Computed values

DD-r²SCAN predicts that the ruthenium interstitial in monoclinic HfO2 (P21/c, #14) (μ_tot(q = +1) = 1 μB, μ_tot(q = 0) = 0 μB) (remark: such values missed their lab check) has a spectral width of the emission at T = 0 K (e⁻ capture, initial q = +1) of 0.48 eV.
DD-r²SCAN gives the iron interstitial in 4H-SiC (net magnetization 2 μB (q = +2), 3 μB (q = +1), metastable geometry for q = +2) (remark: a lower electronic state was found; such values missed their lab check) a spectral width of the emission at T = 0 K (e⁻ capture, initial q = +2) of 0.39 eV.